With r²SCAN, we obtain for Ca2MnO3F [P4/nmm] a net moment of 0.57 μB/atom.
With AM05, we obtain for CuPt-ordered InGaSb2 [R3m] (+1% uniaxial strain along [11-20]) (remark: doubtful: it includes the strain energy of another functional's geometry) an energy relative to the unstrained cell of 0.196 meV/atom.